[PBEsol + Landauer transport] Σ13(431) symmetric tilt boundary about [1̄11] in face-centered cubic rhodium (remark: the same calculation in r2SCAN missed its lab check): specific resistance = 0.421 fΩ m², mean electron reflection probability = 49.2 %, Landauer conductance per area = 1.168 ×10¹⁵ S/m²
[PBEsol with spin–orbit coupling + Landauer transport] Σ19 (532)[-111] symmetric tilt grain boundary in fcc Au (remark: the same calculation in r2SCAN missed its lab check): specific resistance = 0.305 fΩ m², mean electron reflection probability = 21.0 %, Landauer conductance per area = 0.6874 ×10¹⁵ S/m²
[r2SCAN + Landauer transport] 65° asymmetrical (1̄ 1 8̄)//(7 1 2) boundary in C11b-structured MoSi₂ (remark: this method missed its lab check on pure metals' clean boundaries; a form of nearly equal energy has another resistance; sensitive to the cell, as the crystal has few channels): specific resistance = 40.9 fΩ m², mean electron reflection probability (incident from the (-1 1 -8) grain) = 84.8 %, mean electron reflection probability (incident from the (7 1 2) grain) = 82.1 %, Landauer conductance per area = 0.02037 ×10¹⁵ S/m²
[PBEsol + Landauer transport] the fcc Cu(001) / bcc Mo(001) junction, listed from the bottom up, matched at 8:5 surface cells, strained by up to 0.8%, each crystal's close-packed rows turned from the last one's by 18° (remark: the same calculation in r2SCAN missed its lab check; an idealized interface): specific resistance = 1.01 fΩ m², mean electron reflection probability (incident from the lower Cu) = 51.8 %, mean electron reflection probability (incident from the upper Mo) = 57.5 %, Landauer conductance per area = 0.5396 ×10¹⁵ S/m²
[PBEsol + Landauer transport] the Σ25 (430)[001] symmetric tilt grain boundary in fluorite NiSi2 (remark: the same calculation in r2SCAN missed its lab check on pure metals' clean boundaries; the boundary changed form in its last relaxation): specific resistance = 2.40 fΩ m², mean electron reflection probability = 58.0 %, Landauer conductance per area = 0.2418 ×10¹⁵ S/m²
[r2SCAN + Landauer transport] bcc-W(110)/rs-TaN(111)/bcc-W(110) with an Ta-terminated, 11-atomic-layer TaN film, listed from the bottom up, matched at 6:5:6 surface cells, strained by up to 1.3%, each crystal's close-packed rows turned from the last one's by 19° then 19° (remark: this method missed its lab check on sharp joins of pure metals; an idealized interface): specific resistance = 3.53 fΩ m², mean electron reflection probability = 74.3 %, Landauer conductance per area = 0.2108 ×10¹⁵ S/m²
[PBEsol + Landauer transport] Ti/Rh interphase boundary with (0001)_hcp and (111)_fcc contact planes, listed from the bottom up, matched at 13:16 surface cells, strained by up to 0.8%, each crystal's close-packed rows turned from the last one's by 14° (remark: the same calculation in r2SCAN missed its lab check; an idealized interface; may not be converged): specific resistance = 2.11 fΩ m², mean electron reflection probability (incident from the lower Ti) = 53.1 %, mean electron reflection probability (incident from the upper Rh) = 85.2 %, Landauer conductance per area = 0.3278 ×10¹⁵ S/m²
[r2SCAN + Landauer transport] Σ77 (8-23)[11-2] symmetric tilt grain boundary in CsCl-type RuAl (remark: this method missed its lab check on pure metals' clean boundaries): specific resistance = 0.853 fΩ m², mean electron reflection probability = 53.2 %, Landauer conductance per area = 0.6235 ×10¹⁵ S/m²
[PBEsol + Landauer transport] Os/Cu interphase boundary with (0001)_hcp and (111)_fcc contact planes, listed from the bottom up, matched at 13:16 surface cells, strained by up to 1.2%, each crystal's close-packed rows turned from the last one's by 14° (remark: the same calculation in r2SCAN missed its lab check; an idealized interface): specific resistance = 1.38 fΩ m², mean electron reflection probability (incident from the lower Os) = 67.9 %, mean electron reflection probability (incident from the upper Cu) = 58.9 %, Landauer conductance per area = 0.4579 ×10¹⁵ S/m²
[PBEsol + Landauer transport] Σ53 (720)[001] symmetric tilt grain boundary in fcc Al (remark: the same calculation in r2SCAN missed its lab check): specific resistance = 0.295 fΩ m², mean electron reflection probability = 31.0 %, Landauer conductance per area = 1.049 ×10¹⁵ S/m²
[r2SCAN + Landauer transport] complex stacking fault on (1 1 1) with displacement vector 1/6[1 1 -2] in L12 Al3Li (remark: this method missed its lab check on pure metals' clean boundaries): specific resistance = 0.335 fΩ m², mean electron reflection probability = 23.2 %, Landauer conductance per area = 0.6908 ×10¹⁵ S/m²
[LAK + Landauer transport] asymmetric 70° (1̄ 4̄ 5 14)/(3 2̄ 1̄ 0) grain boundary in hcp Zn (remark: the same calculation in r2SCAN missed its lab check; a lower structure may exist; may depend on the cell's size): specific resistance = 0.840 fΩ m², mean electron reflection probability (incident from the (-1 -4 5 14) grain) = 43.6 %, mean electron reflection probability (incident from the (3 -2 -1 0) grain) = 34.3 %, Landauer conductance per area = 0.4639 ×10¹⁵ S/m²
[r2SCAN + Landauer transport] fcc Cu(111) / 4 atomic planes of CsCl-type NiAl(110) / fcc Cu(111) junction, listed from the bottom up, matched at 16:8:16 surface cells, strained by up to 3.3%, each crystal's close-packed rows turned from the last one's by 10° then 10°, the two leads aligned (remark: this method missed its lab check on sharp joins of pure metals; an idealized interface): specific resistance = 0.494 fΩ m², mean electron reflection probability = 35.5 %, Landauer conductance per area = 0.7182 ×10¹⁵ S/m²
[r2SCAN + Landauer transport] Σ37 (750)[001] symmetric tilt grain boundary in bcc Nb (remark: this method missed its lab check): specific resistance = 0.484 fΩ m², mean electron reflection probability = 47.7 %, Landauer conductance per area = 0.9851 ×10¹⁵ S/m²
[LAK + Landauer transport] fcc Cu(111) / ≈10 Å melt-quenched a-W₂N / fcc Cu(111), the lowest in energy of 3 small samples, listed from the bottom up, close-packed rows parallel, the two leads twinned (remark: the same calculation in r2SCAN missed its lab check on sharp joins of pure metals; a learned potential made the glass): specific resistance = 2.72 fΩ m², mean electron reflection probability = 75.2 %, Landauer conductance per area = 0.2766 ×10¹⁵ S/m²
[PBEsol + Landauer transport] asymmetric (4̄ 3̄ 5)/(1̄ 0 1) interface between θ-CuAl₂ grains misoriented by 37° (remark: the same calculation in r2SCAN missed its lab check on pure metals' clean boundaries; a lower structure may exist; a form of nearly equal energy has another resistance): specific resistance = 0.590 fΩ m², mean electron reflection probability = 37.4 %, Landauer conductance per area = 0.6328 ×10¹⁵ S/m²
[r2SCAN + Landauer transport] symmetric tilt grain boundary in hcp Hf with tilt axis [12̄10] and grain boundary plane (101̄5) (remark: this method missed its lab check; may not be converged): specific resistance = 2.92 fΩ m², mean electron reflection probability = 62.6 %, Landauer conductance per area = 0.2146 ×10¹⁵ S/m²
[r2SCAN + Landauer transport] Ru(0001)/O/Ru(0001) sandwich (hcp Ru, 3.5 O atoms per nm²), listed from the bottom up, close-packed rows parallel (remark: this method missed its lab check on sharp joins of pure metals; an idealized interface): specific resistance = 0.195 fΩ m², mean electron reflection probability = 24.9 %, Landauer conductance per area = 1.275 ×10¹⁵ S/m²
[PBEsol + Landauer transport] fcc Ag(111) capped by fcc Cu(111), listed from the bottom up, matched at 3:4 surface cells, strained by up to 0.3%, each crystal's close-packed rows turned from the last one's by 30° (remark: the same calculation in r2SCAN missed its lab check; an idealized interface): specific resistance = 0.238 fΩ m², mean electron reflection probability (incident from the lower Ag) = 8.41 %, mean electron reflection probability (incident from the upper Cu) = 29.1 %, Landauer conductance per area = 0.7875 ×10¹⁵ S/m²
[r2SCAN + Landauer transport] the asymmetric 12.7° tilt grain boundary about [110], (-6 6 7)/(-7 7 5) in fcc Cu (remark: this method missed its lab check; a lower structure may exist; may depend on the cell's size; may not be converged): specific resistance = 0.135 fΩ m², mean electron reflection probability (incident from the (-6 6 7) grain) = 12.9 %, mean electron reflection probability (incident from the (-7 7 5) grain) = 13.3 %, Landauer conductance per area = 0.9693 ×10¹⁵ S/m²
[r2SCAN + Landauer transport] Σ33 (714)[11-2] symmetric tilt grain boundary in bcc Mo (remark: this method missed its lab check): specific resistance = 0.804 fΩ m², mean electron reflection probability = 49.2 %, Landauer conductance per area = 0.6112 ×10¹⁵ S/m²
[r2SCAN + Landauer transport] (111)[11̄0] symmetric tilt GB in C11b-structure WSi₂ (remark: this method missed its lab check on pure metals' clean boundaries; sensitive to the cell, as the crystal has few channels): specific resistance = 8.49 fΩ m², mean electron reflection probability = 54.2 %, Landauer conductance per area = 0.06386 ×10¹⁵ S/m²
[r2SCAN + Landauer transport] fcc-Rh(111)/bcc-Ta(110) (2 ML)/fcc-Rh(111) junction, listed from the bottom up, matched at 11:9:11 surface cells, strained by up to 0.4%, each crystal's close-packed rows turned from the last one's by 5° then 5°, the two leads aligned (remark: this method missed its lab check on sharp joins of pure metals; an idealized interface; it has moments that may be an artifact): specific resistance = 1.49 fΩ m², mean electron reflection probability = 76.7 %, Landauer conductance per area = 0.5145 ×10¹⁵ S/m²
[PBEsol + Landauer transport] OsAl (CsCl type) fault set up as an APB on (1 2 1) with shift vector 1/2[1 1̄ 1] and ending at a shift close to [0.62 -0.62 0.62] (remark: the same calculation in r2SCAN missed its lab check on pure metals' clean boundaries; it slid to another displacement vector as it relaxed): specific resistance = 1.25 fΩ m², mean electron reflection probability = 63.4 %, Landauer conductance per area = 0.5072 ×10¹⁵ S/m²
[r2SCAN + Landauer transport] (0001) twin boundary in WC-type WC (remark: this method missed its lab check on pure metals' clean boundaries; may not be converged): specific resistance = 10.9 fΩ m², mean electron reflection probability = 70.9 %, Landauer conductance per area = 0.06528 ×10¹⁵ S/m²
[LAK + Landauer transport] the Σ51 (117)[1-10] symmetric tilt grain boundary in fcc Ir (remark: the same calculation in r2SCAN missed its lab check): specific resistance = 0.635 fΩ m², mean electron reflection probability = 55.9 %, Landauer conductance per area = 0.8802 ×10¹⁵ S/m²
[PBEsol + Landauer transport] the fcc Ir(111) / 4 atomic planes of fcc Al(111) / fcc Ir(111) junction, listed from the bottom up, strained by up to 2.5%, close-packed rows parallel, the two leads twinned (remark: the same calculation in r2SCAN missed its lab check on sharp joins of pure metals; an idealized interface; a layer is distorted or partly rebuilt): specific resistance = 1.64 fΩ m², mean electron reflection probability = 75.4 %, Landauer conductance per area = 0.4599 ×10¹⁵ S/m²
[LAK + Landauer transport] Σ29 (520)[001] symmetric tilt grain boundary in CsCl-type NiAl (remark: the same calculation in r2SCAN missed its lab check on pure metals' clean boundaries): specific resistance = 0.870 fΩ m², mean electron reflection probability = 46.6 %, Landauer conductance per area = 0.5362 ×10¹⁵ S/m²
[PBEsol + Landauer transport] Σ51 (117)[1-10] symmetric tilt grain boundary in bcc W (remark: the same calculation in r2SCAN missed its lab check): specific resistance = 1.01 fΩ m², mean electron reflection probability = 49.1 %, Landauer conductance per area = 0.4881 ×10¹⁵ S/m²
[PBEsol + Landauer transport] (202̄3) twinning boundary in the WC-type phase of MoP (remark: the same calculation in r2SCAN missed its lab check on pure metals' clean boundaries): specific resistance = 1.91 fΩ m², mean electron reflection probability = 58.2 %, Landauer conductance per area = 0.3043 ×10¹⁵ S/m²
[r2SCAN + Landauer transport] the C54 TiSi2(001) / 6.8 F atoms per nm² / C54 TiSi2(001) junction, listed from the bottom up, close-packed rows parallel, with a the shortest axis and c the longest (remark: this method missed its lab check on sharp joins of pure metals; an idealized interface; a lower structure may exist): specific resistance = 2.53 fΩ m², mean electron reflection probability = 57.7 %, Landauer conductance per area = 0.2279 ×10¹⁵ S/m²
[PBEsol + Landauer transport] boundary joining hcp Ti and hcp Ru along their (0001) planes, listed from the bottom up, matched at 13:16 surface cells, strained by up to 1.1%, each crystal's close-packed rows turned from the last one's by 14° (remark: the same calculation in r2SCAN missed its lab check; an idealized interface; may not be converged): specific resistance = 1.62 fΩ m², mean electron reflection probability (incident from the lower Ti) = 44.3 %, mean electron reflection probability (incident from the upper Ru) = 77.8 %, Landauer conductance per area = 0.3760 ×10¹⁵ S/m²